Within HSE06 with spin-orbit coupling where it matters, over all directions, Th3N4 (I-43d) is found to have a CBM effective mass of 0.63 m_0.

rhombohedral As10 In13 K3 (R3m) was studied in hybrid DFT (HSE06), where its theoretical Eg^dir equals 0.50 eV.

Within r²SCAN+rVV10, orthorhombic Ag1 Au3 Rb3 (Imm2) is found to have a ρ of 7.47 g/cc, an energy relative to competing phases of 84 meV/atom, an atomization energy per atom of 2.57 eV/atom and a total density of states (TDOS) at EF of 0.18 per eV per atom.

Within DFT (r2SCAN), the (10-10) surface of Ir6Sn5Bi (P-62m) is found to have a surface formation energy of 1.4 J/m2.

tetragonal B2 Se4 Zn1 (I-4) was studied in DFT (PBEsol), where its bulk modulus B0 equals 70 GPa.

rhombohedral O4 Si12 Th1 Y2 (R-3m) was studied in hybrid DFT (HSE06), where its theoretical bandgap energy equals 1.3 eV.

In experiments on LiInTe2 (chalcopyrite, I-42d), the band gap is 1.46 eV. LiInTe2 (Pmc21) was studied in hybrid DFT (HSE06), where its theoretical Eg^dir equals 1.81 eV.

Within r²SCAN+rVV10, tetragonal Bi2 O7 Sm6 (P-4m2) is found to have a formation energy of -3.1 eV/atom.